First-principles data

rock-salt ScS, r2SCAN structure by r2SCAN + Boltzmann transport with a constant mean free path (remark: this method missed its lab check) => weak-field ordinary Hall coefficient at 295 K -1.76 ×10⁻¹⁰ m³/C
InGaZnO₄ with an amorphous structure, O atom (bonded to 1 In, 2 Ga and 1 Zn at 1.83 to 2.31 Å), defect-free, quenched sample 8 by HSE06 on r2SCAN geometries (remark: such values missed their lab check; a learned potential made the glass) => ¹⁷O quadrupole coupling constant (C_Q) -2.11 MHz
L12 NbZn3 in Pm-3m by r2SCAN with spin–orbit coupling (remark: not checked against measurements) => combined area of the spin-up and spin-down Fermi surfaces 20.4 Å⁻², ⟨v_F⟩ 6.50 ×10⁵ m/s, density of states at the Fermi level 0.321 states/(eV atom)
Ru(0001), with a quarter layer of O in hcp hollows (2×2), surface O atom (bonded to H and 2 Ru; donating an H bond to O; 0.5 Å above the adsorbate-free surface's top heavy atom) beside reacted MeSO3H (split into CH3O3S (on Ru) and H (on O)), coverage 0.99 per nm² by r2SCAN+rVV10 (remark: other products may be lower) => r(O-H) 0.97 Å, minimum O–Ru bond length 2.11 Å, length of the longest oxygen–ruthenium bond 2.14 Å, hydrogen-bond distance from the donated H to the O acceptor 1.89 Å
CrO₂ + O⁺ + 2e⁻ channel in the electron ionization of gas-phase CrO₃ by PBE0-D3(BJ)//ωB97X-D3(BJ) (remark: not checked against measurements; the double hybrid and the other functionals disagree) => thermochemical reaction threshold ΔE(0 K) 17.79 eV
In-Ga-O in the amorphous phase (In:Ga at. ratio 1:5), Ga atom (neighbours O at 1.94, 1.96, 1.99 and 1.99 Å; H at 1.60 Å; nearest metal Ga at 2.96 Å; 1.6 Å from the defect) at interstitial H (charge -1; as H on metal; nearest metals Ga at 1.6 Å, In at 2.5 Å, Ga at 3.0 Å, Ga at 3.2 Å and Ga at 3.5 Å) by r2SCAN ΔSCF (remark: not checked against measurements; a learned potential made the glass; usually not the lowest form at this charge; without the cell's charged background, about 0.2 eV higher per unit of positive charge) => ΔBE(Ga 2p) relative to the Ga mean in the defect-free film -0.55 eV
Ca-doped m-ZrO₂ (P21/c), 3.12 cat% Ca, with 1.56% compensating O vacancies, clamped to the polar phase's (001) plane at -2% biaxial strain, in its own lowest orientation, one quasi-random Zr31CaO63 cell by LDA (remark: not checked against measurements) => energy referenced to the polar Pca21 film -19.2 meV per formula unit
PdSbSe in P2₁3, r2SCAN structure by LAK + Boltzmann transport with a constant mean free path (remark: the same calculation in r2SCAN missed its lab check; the mean Hall coefficient's sign depends on the scattering that is assumed) => weak-field ordinary Hall coefficient at 295 K 5.82 ×10⁻¹⁰ m³/C
CH₃CH(CH₃)NCHCH₃ adsorbed on the Si-terminated CoSi₂(111) surface by optB88-vdW//rev-vdW-DF2 (remark: the same calculation in rev-vdW-DF2 missed its lab check on binding energies) => G_ads (harmonic), 10 Pa, 200 °C 0.24 eV, G_ads (harmonic), 10 Pa, 300 °C 0.54 eV, G_ads (harmonic), 10 Pa, 400 °C 0.84 eV
gas-phase dissociative electron attachment e⁻ + Et2S2 → CH3CH2SSCH2CH2⁻ (as loosely held pieces) + H, parent molecule: diethyl disulfide by PBE0-D3(BJ)//ωB97X-D3(BJ) (remark: not checked against measurements) => thermochemical reaction threshold ΔE(0 K) 2.20 eV
gas-phase reaction SeH(NH2) → Se + NH3 by ωB97M-V//PBE0-D3(BJ) (remark: not checked against measurements) => 298 K reaction enthalpy 97.6 kJ mol⁻¹, Gibbs energy change on reaction at 298 K and 1 bar 65 kJ mol⁻¹, Gibbs energy change on reaction at 500 K and 1 bar 43 kJ mol⁻¹, Gibbs energy change on reaction at 700 K and 1 bar 21 kJ mol⁻¹
Ga vacancy in freestanding monolayer GaSe by r2SCAN+rVV10 (remark: such values missed their lab check) => (-1/-2) CTL above the VBM 2.91 eV, (-1/-2) CTL below the CBM -0.32 eV, (-1/-2) transition level referenced to vacuum -3.17 eV
pristine rutile TiO₂(110) after adsorption of 1.7 HCl/nm², 1.15 nm² cell by RPBE//r2SCAN+rVV10 (remark: sensitive to the slab's thickness) => vacuum level offset between the modified and unmodified surfaces (modified minus unmodified), referenced to the bulk-like region of the slab 0.27 eV
surface reaction CH₃CHCH* → CH₃CCH* + H* on the Al-terminated γ-TiAl(110) surface by rev-vdW-DF2 (remark: the saddle is mainly another motion than the bond's breaking) => C-H separation at the saddle point for the dissociating bond 1.19 Å, abs(ν_imag) at the TS, rigid slab 65 cm-1, transition-state net Bader charge of the adsorbate -2.00 e, change in forward activation energy on including zero-point energy -0.07 eV
In-Zn-O in the amorphous phase (In:Zn at. ratio 1:2), O atom (bonded to 2 In and 2 Zn; 3.19 Å from the defect) at an O vacancy (charge +2; the missing O was bonded to 2 In and 2 Zn; nearest metals In at 2.2 Å, Zn at 2.3 Å, Zn at 2.4 Å, In at 2.6 Å and Zn at 3.4 Å) by HSE06 on r2SCAN geometries (remark: such values missed their lab check; a learned potential made the glass; includes a lasting rearrangement of the glass) => ¹⁷O quadrupole coupling constant (C_Q) 2.05 MHz
gaseous GeF(dmamp), name: (1-dimethylamino-2-methyl-2-propoxo)fluorogermanium by ωB97M-V//ωB97X-D3(BJ) => RMS radius of the orbital vacated by vertical ionization 1.9 Å
a Si dangling bond (backed by two N and one O) near the interface of Si2N2O on Si(001), 3.4 Å into the amorphous Si2N2O from interface 2, Fermi level at the VBM of Si, against H2 molecules by HSE06 (remark: one site in one model; not checked against measurements) => defect formation energy with the hydrogen-passivated site as the starting structure, charge +1 -0.36 eV, defect formation energy with the hydrogen-passivated site as the starting structure, charge 0 1.43 eV, defect formation energy with the hydrogen-passivated site as the starting structure, charge -1 2.89 eV
HfZrO4 in Pc, C on O's site next to C on O's site, polar orthorhombic phase, Hf and Zr in alternate (001) planes, charge +2, on the O site with 2 Hf at 2.04 to 2.13 Å and 1 Zr at 2.17 Å and the O site with 2 Hf at 2.04 to 2.14 Å and 1 Zr at 2.17 Å, atom: C with 1 C at 1.25 Å, 2 Hf at 2.29 to 2.45 Å and 1 Zr at 2.42 Å, part of the defect by r2SCAN ΔSCF (remark: such values missed their lab check) => C 1s core-level shift with respect to C_O in the -2 charge state 4.17 eV, initial-state component of the C 1s XPS chemical shift, referenced to carbon substituting for oxygen in the -2 charge state 3.48 eV, final-state relaxation contribution to the C 1s BE shift (reference: C on the O sublattice at charge -2) 0.69 eV
Lu3Cu4Ge4 in Immm, r2SCAN structure, axes a < b < c by LAK + Boltzmann transport with a constant mean free path (remark: not checked against measurements) => transverse orbital magnetoresistance Δρ/ρ at Bλ = 100 T nm (averaged over three axes) 1.5 %, transverse orbital magnetoresistance Δρ/ρ at Bλ = 1000 T nm (averaged over three axes) 36 %, orbital magnetoresistance with field parallel to current (average of three axes, B times mean free path = 100 T nm) 0.45 %, orbital magnetoresistance with field parallel to current (average of three axes, B times mean free path = 1000 T nm) 7.6 %
amorphous Al₂O₃ with 7.2×10¹⁴ OH/cm², reaction C5H9O2* + H* → tBuCOOH at a full inhibitor layer of pivalic acid (bound by tBuCOOH + OH* → C5H9O2* + H2O; 3.6 per nm²), 1.11 nm² cell by transition-state theory on r2SCAN+rVV10 (remark: this method missed its lab check on layers' densities and losses; one patch of a glass that a learned potential made; the loss may only thin the layer; the slab has a lower form) => log10 of the net turnover frequency in s⁻¹ at 150 °C, neglecting competing reactions 0.2, log10 of the net turnover frequency in s⁻¹ at 250 °C, neglecting competing reactions 3.8, log10 of the net turnover frequency in s⁻¹ at 350 °C, neglecting competing reactions 6.0, log10 of the net turnover frequency in s⁻¹ at 450 °C, neglecting competing reactions 7.3
clean adatom-covered Si(111)-(2×2) surface, reaction B2H6(g) → BH3* + BH3(g) (dissociative adsorption; one BH3 stays on the Si rest atom) at an adatom and the nearest rest atom (bare Si and bare Si), 1.54 nm² cell by r2SCAN+rVV10 (remark: not checked against measurements) => E_ads before reaction (negative = bound) -0.29 eV, reaction energy with both reactants and products at infinite separation 0.55 eV
unsupported (0001) slab of corundum-type α-Ga₂O₃ (space group R3̄c) containing 10 cation layers, indexed on a 5.0 × 5.0 × 13.4 Å cell, bare by one-shot HSE06 on r2SCAN+rVV10 orbitals and geometries (remark: not checked against measurements; the k-mesh can miss a band edge) => average ionization potential of the two surfaces 7.95 eV, E_vac − E_CBM averaged over both faces 3.33 eV, calculated E_g (counting any surface states) 4.61 eV
gaseous NbI3, name: niobium triiodide by B2GP-PLYP-D3(BJ)//ωB97X-D3(BJ) (remark: not checked against measurements) => VIE 7.16 eV, adiabatic ionisation potential (AIP) 7.15 eV, adiabatic electron affinity (AEA) 2.38 eV
C in Fd-3m, Sb on C's site, in its lowest form at each charge by r2SCAN => isotropic elastic dipole in charge state +1 with the Fermi level at the VBM (positive for lattice expansion) 48.6 eV